## rhombohedral In₄GaAs₄Sb (R3m, rhombohedral)
HSE results
calculated smallest valence-to-conduction band gap at the same k-point: 0.313 eV